First-principles data

Task: estimate the HSE06-D3(BJ) result for the band of the antisymmetric Si-C stretch of CH3 bonded to Si (mixed with the rock of CH3 bonded to Si; one mode per cell) at the reacting site after the step O-H* + SiMe3(NMe2) → O-SiMe3* + HNMe2 on α-cristobalite SiO₂(101) with a single-silanol density of 4.9 nm⁻² (supercell cross-section 1.6 nm²) (remark: the product may have lower forms).
Answer: mean bond distance of the stretching bonds 1.862 Å

Task: estimate the G0W0@ωB97X-D3(BJ)//ωB97X-D3(BJ) result for gaseous LaCl2(NHtBu) (name: (tert-butylamido)dichlorolanthanum) (remark: not checked against measurements).
Answer: binding energy of occupied level 19, counted from the highest, with levels of like energy grouped 26.0 eV, binding energy of occupied level 20, counted from the highest, with levels of like energy grouped 26.4 eV, binding energy of occupied level 21, counted from the highest, with levels of like energy grouped 26.7 eV and binding energy of occupied level 22, counted from the highest, with levels of like energy grouped 27.6 eV

Task: estimate the HSE06-D3(BJ)//r²SCAN+rVV10 result for the etch step (*N)2(*NH)Ge(NH2) + HCl(g) → (*N)2(*NH)GeCl + NH3(g) (HCl replacing NH2; Ge in place of the reacting Si atom) on β-Si₃N₄(0001) slab capped with 6.0 NH₂/nm² and 6.0 NH/nm² (supercell cross-section 1.50 nm²) (remark: r2SCAN+rVV10 missed its lab check on barriers; a higher saddle may lie on the way; the saddle covers only a later part of the step; the saddle covers only part of the step).
Answer: reverse barrier height measured from the adsorbed product state 1.24 eV

Task: estimate the RPBE//rev-vdW-DF2 result for the elementary step Al(CH₃)₂Cl* + * → Al(CH₃)Cl* + CH₃* on Rh(100) (remark: this method puts whole depositions too far uphill).
Answer: reaction energy with each species adsorbed separately -0.44 eV

Q: What does r²SCAN ΔSCF on HSE06 geometries give for a Ga atom (bonded to 4 O at 1.80 to 1.92 Å; 4.8 Å from the defect's centre; 3.7 Å into the amorphous InGaZnO4 from the interface) at an O vacancy with added N (charge +5; 0.5 Å into the amorphous InGaZnO4 from the interface) in a stack of a-SiO₂-coated a-InGaZnO₄ (remark: atoms' shifts narrowly missed their lab check; one small model of the interface; includes a wider rearrangement of the stack; an unsure alignment; atoms move off their sites; the passivant doesn't stay bonded at the defect)?
A: The Ga 2p chemical shift relative to the same atom in the absence of the defect is 0.59 eV.

Task: estimate the DD-PBE0 on HSE06 geometries result for a Mn substitutional on Sn in rutile tin dioxide [P4₂/mnm] (charge +1, spin 2, about C2v symmetry, nucleus: Sn with 6 O at 2.05 to 2.11 Å, 3.59 Å from the atom with the most spin, mean of 2 alike).
Answer: spin density integrated over the atom's Voronoi cell 0.002 electrons

Q: What does r2SCAN give for a Rh substitutional on Zr in tetragonal zirconium silicate [I4₁/amd]?
A: The shortest Rh–O bond length, q = -1 is 2.01 Å, the Δr(Rh) from the lattice site, q = -1 is 0.45 Å, the shortest Rh–O bond length, q = -3 is 2.08 Å, the Δr(Rh) from the lattice site, q = -3 is 0.67 Å, the shortest Rh–O bond length, q = -4 is 2.19 Å and the Δr(Rh) from the lattice site, q = -4 is 0.72 Å.

Q: What does r²SCAN with half a core hole give for an O atom (of a hydroxyl; neighbours Zn at 1.89 Å (which has 4 O), Zn at 1.94 Å (4 O), Zn at 2.05 Å (4 O); H at 1.060 Å; 1.06 Å from the defect) at interstitial H (charge +1; as a hydroxyl; nearest metals Zn at 2.4 Å, Zn at 2.4 Å, Zn at 2.5 Å, Zn at 2.6 Å and In at 2.6 Å) in In-Zn-O in the amorphous phase (In:Zn at. ratio 1:2) (1 eV broadening, energies calibrated against the measured ZnO peak) (remark: such values missed their lab check; a learned potential made the glass)?
A: The oxygen K-edge XAS onset (0.25 Mb cross-section threshold) is 533.47 eV, the O K-edge XAS intensity-weighted average energy (IWAE, 528–548 eV) is 540.57 eV, the energy of the 1st of 3 peaks in the oxygen K-edge X-ray absorption spectrum is 538.4 eV, the absorption peak position E_peak at the O K edge (peak 2 of 3) is 541.6 eV and the energy of the 3rd of 3 absorption maxima at the oxygen K edge is 546.3 eV.

Task: estimate the r²SCAN+rVV10 result for a wurtzite-structured Al₀.₈₆B₀.₁₄N bulk crystal (ordered alloy with zigzag chains of the rarer cation, stress-free) (remark: not checked against measurements).
Answer: spontaneous polarization normal to (0001) (counted from the layered hexagonal structure) 138.1 μC/cm²

Task: estimate the optB86b-vdW on r²SCAN geometries result for Ir impurity in trigonal ditungsten carbide [P3̄1m] (rich limits from the elemental reference phases or the onset of spontaneous vacancy formation, neglecting secondary compound phases) (remark: the same calculation in r2SCAN missed its lab check).
Answer: equilibrium activation energy Q for diffusion via W vacancies in the W-rich limit, measured from its lowest-energy site 4.12 eV and equilibrium activation energy for diffusion by the W vacancy mechanism, relative to its most stable site (C-rich limit) 4.04 eV

Task: estimate the rev-vdW-DF2 result for the reaction Ir(EtCp)(chd)* → Ir(EtCp)* + chd* on Ir(111) precovered with 5.6 CO per nm² (1.61 nm² cell, chd: 1,3-cyclohexadiene) (remark: this method missed its lab check on clean surfaces' barriers; the barrier may be too high, as the path starts above the reactants' lowest state; any barrier to entering the layer is left out; DFT didn't follow the whole path).
Answer: apparent activation energy relative to the gas-phase reactant 0.13 eV

Q: What does one-shot HSE06 on r²SCAN+rVV10 orbitals and geometries give for a free-standing ZrO₂ slab (parent phase: antipolar orthorhombic Pbca, orientation: (001), cation layers: 6) (orientation indexed to a 10.1 × 5.3 × 5.1 Å cell, clean slab, 1 substitutional Ti at Zr sites in each 53 Å² lateral cell, dopants one cation layer below the surface) (remark: the same calculation in r2SCAN+rVV10 missed its lab check; includes a lasting rearrangement of the host)?
A: The segregation energy, E(Ti at this site) − E(Ti at film center) is -0.292 eV per Ti.

Task: estimate the harmonic transition-state theory on rev-vdW-DF2 result for the reaction TaCp2* → Ta(cyclo[CCHCHCHCH])(Cp)* + H* on N-terminated ε-TaN(10-11) (remark: this method missed its lab check on barriers; an adsorbate's ring lies on the surface, and has nearly left its metal; the barrier may be too low, as DFT didn't follow the whole path; the barrier may be far too high, as the path may not begin at the reactant's lowest pose).
Answer: base-10 logarithm of the per-site reverse rate constant in s⁻¹ at 300 °C and unit coverages -2.0

Task: estimate the r²SCAN ΔSCF on r²SCAN+rVV10 geometries result for an O atom (in H2O; bonded to 2 H, and to Ga of the surface; donating an H bond to O) of reacted H2O2 (split into H2O (on Ga) and O (on As and Ga)) on GaAs(110) (clean surface) (surface coverage 0.74 nm⁻²) (remark: its lab check passed, but had no case like this; other products may be lower).
Answer: O 1s core ionization energy (relative to the vacuum level of the surface with no adsorbate, calibrated using one experimental peak) 538.51 eV

Q: What does PBEsol ΔSCF on r²SCAN geometries give for a C atom (bonded to 6 Ti at 2.07 to 2.12 Å; 2.9 Å from the defect's centre; 2.0 Å into the electrode from the electrode's outer plane) at interstitial H (4.0 Å into the electrode from the electrode's outer plane) in a stack of amorphous HfO₂ capacitor with Ti₃AlC(001) electrodes (remark: atoms' shifts narrowly missed their lab check; one small model of the interface; the stack's own moments are left out)?
A: The C 1s core-electron binding energy (CEBE) from the Fermi level, with one-line calibration to experiment is 282.52 eV, the C 1s BE shift vs. the mean BE inside the defect-free electrode is 0.07 eV, the initial-state term of the C 1s XPS chemical shift, measured from the mean peak position within the electrode of the model without the defect is 0.08 eV and the final-state contribution to the C 1s core-level shift relative to the mean line inside the electrode without the defect is -0.01 eV.

Q: What does PBEsol on HSE06 geometries give for a H interstitial defect neighboring a Ca substitutional on Al in corundum (alumina) (charge +1, spin 1/2, about C1 symmetry, nucleus: O with 4 Al at 1.86 to 1.99 Å, 2.58 Å from the atom with the most spin)?
A: The isotropic ¹⁷O hyperfine constant A_iso is -2.87 MHz, the uniaxial hyperfine constant b of the oxygen-17 nucleus (A∥ = a + 2b) is -8.25 MHz, the nuclear quadrupole coupling constant of ¹⁷O is 1.72 MHz and the spin density integrated over the atom's Voronoi cell is 0.050 electrons.

Task: estimate the r²SCAN on HSE06 geometries result for a Mn substitutional on B in cubic boron nitride [F4̄3m] (charge +2, spin 1, about Td symmetry, nucleus: Mn with 4 N at 1.73 Å, part of the defect and with the most spin).
Answer: spin density integrated over the atom's Voronoi cell 2.022 electrons

Q: What does HSE06-D3(BJ) on r²SCAN+rVV10 geometries give for one CO molecule on free-standing graphene with a six-atom hole (one ring) (remark: r2SCAN+rVV10 missed its lab check on the few such cases measured; one such state, which may not be the lowest)?
A: The energy relative to the free gas, dissociated and chemisorbed is -4.51 eV.

Q: What does LAK on r²SCAN geometries give for an In atom (bonded to 5 O and 1 H; to 6 O without the defect; 2.08 Å from the defect) at an O vacancy holding one H (charge +1; as H on metal; the missing O was bonded to 3 In and 1 Zn; nearest metals In at 2.0 Å, Zn at 2.2 Å, In at 2.2 Å, In at 2.7 Å and Zn at 3.3 Å) in In-Zn-O in the amorphous phase (In:Zn at. ratio 2:1) (remark: such values missed their lab check, which had only other elements; a learned potential made the glass)?
A: The ¹¹⁵In NMR quadrupolar coupling parameter C_Q is 147 MHz.

Q: What does HSE06 give for an O vacancy holding one H (charge 0; as H on metal; the missing O was bonded to 1 Ga and 3 Zn; nearest metals Zn at 1.7 Å, Zn at 2.0 Å, Ga at 2.2 Å, Zn at 2.7 Å and Zn at 3.0 Å) in Ga-Zn-O in the amorphous phase (Ga:Zn at. ratio 1:1) (remark: not checked against measurements; a learned potential made the glass; it may ionize in a larger cell)?
A: The energy relative to the average of the two neighboring charge states (positive if this form is never stable) is 1.04 eV.

Task: estimate the RPBE at r²SCAN's lattice result for Si on Al's site next to Zn on Al's site in wurtzite AlN [P63mc] (charge +1, C1 symmetry).
Answer: average distance between the defect Si atom and 4 neighboring N atoms 1.775 Å

Q: What does r2SCAN give for an unsupported 4.96-nm-thick nanosheet with (010) faces, made of orthorhombic titanium disilicide [Cmcm] (36 atomic layers thick, terminated on each side by Si 1.99 Å above the next Ti plane before relaxation, current in the [100] direction at 300 K) (remark: not checked against measurements)?
A: The ballistic electrical conductance per unit width with a rigid -0.2 eV shift of the Fermi level is 26.4 G₀/nm, the ballistic electrical conductance per unit width with a rigid -0.1 eV shift of the Fermi level is 25.4 G₀/nm, the ballistic electrical conductance per unit width with a rigid +0.1 eV shift of the Fermi level is 21.8 G₀/nm and the ballistic electrical conductance per unit width with a rigid +0.2 eV shift of the Fermi level is 21.4 G₀/nm.

Q: What does rev-vdW-DF2//r²SCAN+rVV10 give for C2H2 adsorbed on bare monoclinic ZrO2(-111) (coverage 0.75 per nm², intact)?
A: The E_slab+ads − E_slab − E_ads,free is -0.92 eV.

Q: What does r2SCAN give for a Si-on-C antisite defect neighboring a Sc substitutional on Si in 4H-silicon carbide (energetically preferred configuration in each charge state) (remark: not checked against measurements)?
A: The relaxation volume of the defect with charge +3, electron chemical potential at the VBM is 11.5 Å3, the relaxation volume ΔV_rel of the +3 charge state, Fermi energy at the conduction band edge is 12.5 Å3, the strain derivative of the defect formation energy, dE_f/dε, for biaxial tension in the (001) plane, q = +3, E_F at the VBM is -266 meV/%, the minimum ∂E_form/∂ε over orientations, uniaxial tension along [100] with lateral relaxation, charge state +3, Fermi level at E_v is -166 meV/% and the maximum strain derivative of the defect formation energy over orientations, uniaxial tension along [100], charge state +3, Fermi level at the VBM is 14 meV/%.